DFT results

Within PBEsol on HSE06 geometries, N_As–Ga_As in ZB GaAs (charge -1, spin 1/2, about C1 symmetry, nucleus: As with 4 Ga at 2.44 to 2.59 Å, 3.81 Å from the atom with the most spin) (remark: the isotropic part lacks core polarization; in a test radical the isotropic part was over 25% off the all-electron value) is found to have an isotropic part of the ⁷⁵As hyperfine interaction of 53.3 MHz and a ⁷⁵As dipolar hyperfine coupling A_dip (A∥ = A_iso + 2A_dip) of 14.9 MHz.